Simulation summary

We ran r2SCAN ΔSCF on r2SCAN+rVV10 geometries on a C atom (in C8H20N2Si; bonded to 2 H, N and C; C-N 1.47 Å, C-C 1.52 Å; one of 2 alike) of reacted SiH2(NEt2)2 (split into C8H20N2Si (on O and Ru) and 2 × H (on Ru)) on Ru(0001), with a quarter layer of O in hcp hollows (2×2) (coverage 0.57 per nm²) (remark: not checked against measurements; other products may be lower) and found that its core-level C 1s binding-energy shift (relative to C bonded to 2 H, N and C in gaseous SiH2(NEt2)2, after adding the adsorbate-free surface's work function) is -0.58 eV, its initial-state part of the C 1s shift (relative to C bonded to 2 H, N and C in gaseous SiH2(NEt2)2, after adding the adsorbate-free surface's work function) is 0.95 eV and its final-state (screening) part of the C 1s shift (relative to C bonded to 2 H, N and C in gaseous SiH2(NEt2)2, after adding the adsorbate-free surface's work function) is -1.53 eV.
When a boron antisite on the nitrogen site in zinc blende BN (net magnetization 2 μB (q = 0), 1 μB (q = -1)) is calculated with HISS (remark: the spin is unsure; such values missed their lab check), the free-to-bound emission linewidth at 0 K (electron capture in charge state 0) is 0.77 eV and the 0 K emission peak width (FWHM) for capture of a VBM hole by the -1 charge state is 0.72 eV.
When cadmium impurity atoms dissolved in Ta2N [P-31m, trigonal] (rich limits from the elemental reference phases or the onset of spontaneous vacancy formation, neglecting secondary compound phases) is calculated with optB86b-vdW on r2SCAN geometries (remark: the same calculation in r2SCAN missed its lab check), the equilibrium E_a for Ta-vacancy-assisted diffusion from the ground-state site, Ta-rich is 6.08 eV and the activation energy for Ta-vacancy-mediated diffusion at equilibrium under N-rich conditions, referenced to the most stable site is 4.53 eV.
We ran r2SCAN on a defect pair of an oxygen vacancy defect and a titanium-for-hafnium substitution in monoclinic HfO2 (minimum-energy configuration at every charge state) (remark: the supercell may bias an open shell's anisotropy; not checked against measurements) and found that its formation energy sensitivity to equibiaxial tensile strain in the (001) plane for the defect with charge 0, ∂E_form/∂ε is 46 meV/% and its dE_f/dε (uniaxial stress ∥ [100], tensile ε > 0, q = 0) is 3 meV/%.